compound	case	theory	remark	result
m-hafnia	H-N pair ($\mathrm{H_{i}}$–$\mathrm{N_{O}}$), on the O site with 3 Hf neighbours at a mean 2.08 Å, net spin 1 μB at charge +3 and 0 μB at charge +2, in a metastable form at charge +3	DD-r2SCAN	it has rearranged away from the named sites; one charge is never the lowest (negative U); the pair isn't bound at some charges; such values missed their lab check	emission width at 0 K (electron capture at charge +3) 0.63 eV
In-Ga-Zn oxide (amorphous, 2:1:1 metal atomic ratio)	O atom (bonded to 4 In at 2.07 to 2.29 Å), defect-free, quenched sample 5	r2SCAN	such values missed their lab check; a learned potential made the glass; the sign means little, as η is near 1	quadrupole coupling C_Q of ¹⁷O -1.66 MHz; field-gradient asymmetry η 0.94